DFT results

- ordered AlP0.5As0.5 (space group R3m), P = 4 GPa: GGA-PBE ΔV/V -4.732 %
- BiSbTe3 (space group Immm): SevenNet-l3i5 (machine-learned potential) cell volume per atom 33.6 Å³ per atom
- cubic K2SiF6, under uniaxial strain of +1.6% in the [001] direction: r2SCAN+D3(BJ) (remark: doubtful) hole conductivity effective mass (directional harmonic mean) 6.414 m_e
- ordered Sn0.5Ge0.5O (space group P4mm): rVV10 E_f -1.34 eV atom⁻¹
- Ta3Zr3Sb4 (space group Amm2): r2SCAN meta-GGA (remark: doubtful) near-Fermi-level density of states (DOS, window half-width ≈ 0.2 eV) 0.722 states/eV per atom
- SrPBr (space group I4mm): GGA-PBEsol calculated Eg 0.00 eV
- AuCoCu2P2 (space group Pmn2_1): revPBE near-Fermi-level density of states (DOS, window half-width ≈ 0.4 eV) 0.521 states/eV per atom
- ordered Hf0.2Zr0.8N (space group R-3m), under uniaxial strain of +1.5% in the [0001] direction: GGA-PBE mean lateral strain ε_lat -0.440 %
- ZrCrAgTe4 (space group P2/m): GGA-PBE E_f -0.42 eV atom⁻¹
- PbSbAsO6 (space group P312): MACE-MPA-0 (machine-learned potential) cell volume per atom 14.3 Å³ per atom
- TiTa2C2 (space group R-3m): GGA-PBEsol E_f -0.81 eV atom⁻¹
- Nb2TiWO8 (space group Cm), +1.5% uniaxial strain along [001]: r2SCAN meta-GGA near-Fermi-level density of states (DOS, window half-width ≈ 0.4 eV) 0.321 states/eV per atom, uniaxial stress (tension positive) -5.826 GPa
- ordered CdS0.75Te0.25 (space group Cm): GGA-PBEsol calculated minimum vertical band gap 0.363 eV
- PbCsI3 (space group P4/mbm), (001) plane strained biaxially by -4.5%: B3LYP calculated minimum vertical band gap 2.029 eV
- Sn3SrO4 (space group Cm): vdW-DF-cx cell volume per atom 17.4 Å³ per atom
- Na6CO (space group P-6m2): GGA-PBE near-Fermi-level density of states (DOS, window half-width ≈ 0.2 eV) 0.333 states/eV per atom
- TiMg2GeO6 (space group R3), (10-10)-plane biaxial strain: -2.4%, cell clamped out of plane: PBE+U calculated minimum vertical band gap 3.757 eV
- TlCuO2 (space group P6_3/mmc): PW91 cell volume per atom 16.3 Å³ per atom
- ordered W0.75Mo0.25S2 (space group Imm2), sheared by +2.25% between the [100] and [010] axes: GFN1-xTB (tight binding) (remark: doubtful) electron effective mass m* 0.88 m_e
- zinc-blende BN, (001) plane strained biaxially by -2%: GGA-PBE lowest q = 0 optical phonon frequency ν_opt (minus sign if imaginary) 1056 cm^-1, ⟨ε∞⟩ 4.580; vs measured: unstrained BN (cubic, F-43m): electronic permittivity 4.5 (300 K)
- PbI2, 2D form: r2SCAN meta-GGA IP 6.69 eV
- YGe3 (space group Cmcm), (001)-plane biaxial strain: -3%, cell clamped out of plane: GGA-PBEsol near-Fermi-level density of states (DOS, window half-width ≈ 0.2 eV) 0.305 states/eV per atom, strain-induced change in total energy 22.46 meV/atom, average in-plane normal stress (+ tensile, − compressive) -6.439 GPa
- ReNiCa3Se7 (space group I4mm), P = 4.5 GPa: GGA-PBEsol cell volume per atom 20.9 Å³ per atom
- ordered In0.75Ga0.25Se0.625S0.375 (space group Pm), (001) plane strained biaxially by -0.8%: PET-OMat-S+D3(BJ) (machine-learned potential) strain-induced change in total energy 0.986 meV/atom, average in-plane normal stress (+ tensile, − compressive) -0.733 GPa